{"formula": "monoclinic HfTaNbN3", "sg": "P2_1/m", "xc": "PBEsol", "E_form [eV per atom]": -1.47}
{"formula": "tetragonal niobium monophosphide", "sg": "I4_1md", "xc": "r²SCAN", "remark": "doubtful: it includes the strain energy of another functional's geometry", "E_form [eV per atom]": -1.06}